r2SCAN meta-GGA predicts that the (201) MgMo2Si2 surface in P4/mbm, No. 127 has a work function of 4.50 eV.
r2SCAN meta-GGA gives Ba2Ce4Ru11 in P-3m1, No. 164 a formation energy of -0.05 eV per atom.
r2SCANh predicts that Mg7Be8InS16 in P2, No. 3 has a theoretical band gap of 1.86 eV.
r2SCAN+U gives Mg27Ni8TcO36 in P4/mmm a volume of 9.3 Å³ per atom.
r2SCAN meta-GGA predicts that Sc3TiAs4 in P6_3/mmc, No. 194 has a bulk modulus of 98 GPa.
r2SCAN+rVV10 gives Ni3Pt2Ag2 in R-3m a bulk modulus of 196 GPa.
r2SCAN meta-GGA predicts that NiPt3Si in Pmma (remark: the magnetic order is undecided) has a largest atomic moment of 0.29 μB, a magnetisation of 0.05 T, a size of the spin polarisation at Fermi level of 17 % and a lead of parallel spins over the best other order of -1 meV per magnetic atom.
r2SCAN+rVV10 gives Ca3PdAu2Sn3 in P-62m a bulk modulus of 72 GPa.
r2SCAN meta-GGA predicts that cubic strontium molybdate(IV) has a magnetic moment of 0.00 μB per atom.
r2SCAN meta-GGA gives CoMn3MoN5 in Cmc21 a volume of 9.6 Å³ per atom.
r2SCAN meta-GGA gives the (110) BaAl3 surface in Cmcm, No. 63 a work function of 2.66 eV.
r2SCAN+rVV10 predicts that a neutral Se-site vacancy in Sr3LaSbTe2Se in R3m, No. 160 (Se-rich regime) has a formation energy of 5.20 eV.
r2SCAN meta-GGA predicts that the (110) TlCuZn14S16 surface in I-42m, No. 121 has an ionization energy of 5.69 eV.
r2SCAN+rVV10 predicts that In2GaAl9Sb12 in Pm, No. 6 has a bulk modulus of 55 GPa.
r2SCAN+rVV10 gives LaBi6SbS12 in P2_1/m, No. 11 a density of 6.35 g/cm³, an energy above competing phases of 13 meV/atom and a cohesive energy of 3.65 eV/atom.
r2SCAN meta-GGA predicts that the (100) Zr3Ta8C7 surface in C2/m, No. 12 has a work function of 4.53 eV.
r2SCAN meta-GGA gives TmNb3MoS8 in Cmcm, No. 63 a density of 5.14 g/cm³ and an energy above competing phases of -21 meV/atom.
r2SCAN meta-GGA gives ErAu3 in Pmmn, No. 59 (remark: 4f levels left out) a theoretical band gap of 0.00 eV.
r2SCAN+rVV10 gives CH4S6 in R3, No. 146 a formation energy of -0.10 eV per atom.
r2SCAN+U+rVV10 predicts that Cu5O5N in P-1 has a density of 5.46 g/cm³ and an energy above competing phases of 102 meV/atom.
r2SCAN meta-GGA predicts that the (101) Mn5Si surface in C2/m, No. 12 has a work function of 4.52 eV.
r2SCAN+rVV10 predicts that ZnGaSbTe in Pmn2_1, No. 31 (spin-unpolarized) has a density of 5.64 g/cm³ and a cohesive energy of 2.86 eV/atom.
r2SCAN+rVV10 gives Hg4Zn3BeSe8 in P-4, No. 81 a magnetic moment of 0.00 μB per atom.
r2SCAN meta-GGA predicts that the (10-17) LuHf2Os6 surface in R-3m, No. 166 has a work function of 4.31 eV.
r2SCAN+U+rVV10 gives GeV2F12 in P21 a density of 3.75 g/cm³ and an energy above competing phases of 25 meV/atom.
r2SCAN meta-GGA predicts that Lu7Pt16Cu7BeAl in Imm2, No. 44 has a theoretical band gap of 0.00 eV.
r2SCAN meta-GGA predicts that Hf4ZnGa11 in P4mm, No. 99 has a magnetic moment of 0.00 μB per atom.
HSE06 hybrid DFT predicts that Li2Sr4(O2)5 in P2_1/c, No. 14 has a theoretical least direct gap of 5.23 eV and a theoretical band gap with spin-orbit coupling of 5.19 eV.
r2SCAN meta-GGA gives D022 tantalum trialuminide a shear modulus of 115 GPa and a Young's modulus of 272 GPa.
r2SCAN meta-GGA predicts that TiNi2Cu in I4/mmm, No. 139 has a density of 8.07 g/cm³, an energy above competing phases of 9 meV/atom, a cohesive energy of 4.81 eV/atom and a states at Fermi level of 0.43 per eV per atom.
r2SCAN meta-GGA predicts that CuTa2Se4 in Pmn2_1, No. 31 has a bulk modulus of 80 GPa.
r2SCAN meta-GGA predicts that the (201) MnNi2Pt3 surface in P4/mmm, No. 123 has a surface energy of 2.28 J/m².